According to r²SCAN+rVV10, α-KrF2 (space group I4/mmm) has a mean Bader basin volume (Kr) of 23.5 Å³ and a mean Bader basin volume (F) of 14.6 Å³.
At the r2SCAN level, CoRhPt (space group C2/m) shows a states at the Fermi level of 0.73 per eV per atom.
According to HSE06, MnGaSe3 (space group Cmc21) has a calculated band gap of 0.00 eV.
At the HSE06 level, AgI2 (space group P-1) shows a calculated least direct gap of 1.57 eV, a calculated band gap with spin-orbit coupling of 1.41 eV and a calculated least direct gap with spin-orbit coupling of 1.45 eV.